With PBEsol ΔSCF on r²SCAN+rVV10 geometries, we obtain for a surface In atom (bonded to 5 O, and to F of the adsorbate; 1.0 Å below the adsorbate-free surface's top heavy atom; one of 2 alike) beside intact adsorbed MoF6 on bare (111) surface of cubic bixbyite In$_{2}$O$_{3}$ (coverage 0.56 × 10¹⁴ cm⁻²) (remark: its lab check passed, but had no case like this; partly dissociated, with a bond stretched by over 18%; at best metastable, as a reacted form is lower; a bond of the surface opens) a core-level In 3d5/2 binding-energy shift (relative to the substrate's own line) of 0.12 eV.